Simulation summary

WC predicts that face-centered cubic copper has an electronic DOS in a window of about ±0.2 eV centered on the Fermi energy of 0.300 states/eV per atom and an average Fermi velocity of 10.84 10⁵ m/s.

BLYP gives nickel disilicide [Fm3̄m, #225] ((001) plane strained biaxially by +2%) an electronic DOS in a window of about ±0.2 eV centered on the Fermi energy of 0.324 states/eV per atom, an average Fermi velocity of 7.247 10⁵ m/s, a total energy per atom referenced to zero strain of 3.522 meV per atom and a mean in-plane normal stress in the tension-positive convention of 2.292 GPa.

PBE+D3(BJ) predicts that bismuth monophosphide [F4̄3m, #216] has an electronic DOS in a window of about ±0.2 eV centered on the Fermi energy of 0.441 states/eV per atom and an energy per atom referenced to the R3m structure of 394.5 meV per atom.

LAK predicts that AuIn₂ [Fm3̄m, #225] has an electronic DOS in a window of about ±0.2 eV centered on the Fermi energy of 0.356 states/eV per atom and an average Fermi velocity of 11.56 10⁵ m/s.

PBE gives HfTa₃C₄ [C2/m, #12] ((100) plane strained biaxially by +1%) an electronic DOS in a window of about ±0.2 eV centered on the Fermi energy of 0.295 states/eV per atom.

PBEsol predicts that LaGa2 [P6/mmm] has an electronic DOS in a window of about ±0.2 eV centered on the Fermi energy of 0.569 states/eV per atom and an average Fermi velocity of 4.471 10⁵ m/s.

optB88-vdW gives bcc gold (remark: doubtful) an electronic DOS in a window of about ±0.2 eV centered on the Fermi energy of 0.278 states/eV per atom.

r²SCAN gives NbRe₂ [P3̄m1, #164] an electronic DOS in a window of about ±0.2 eV centered on the Fermi energy of 0.776 states/eV per atom and an average Fermi velocity of 5.409 10⁵ m/s.

rev-vdW-DF2 gives Ge2InSbTe5 [P3m1] (+0.8% uniaxial strain along [1-100]) an electronic DOS in a window of about ±0.2 eV centered on the Fermi energy of 0.329 states/eV per atom, a total energy per atom referenced to zero strain of 0.254 meV per atom and a σ (uniaxial, tension positive) of 0.344 GPa.

r²SCAN gives γ-TiCu [P4/nmm] an electronic DOS in a window of about ±0.2 eV centered on the Fermi energy of 0.579 states/eV per atom and an average Fermi velocity of 3.781 10⁵ m/s.

TPSS predicts that Cd2SeTe [R-3m] has an electronic DOS in a window of about ±0.2 eV centered on the Fermi energy of 0.290 states/eV per atom and an average Fermi velocity of 4.293 10⁵ m/s.

LDA predicts that LaPtSn [P6̄2m, #189] (remark: doubtful) has an electronic DOS in a window of about ±0.2 eV centered on the Fermi energy of 0.322 states/eV per atom.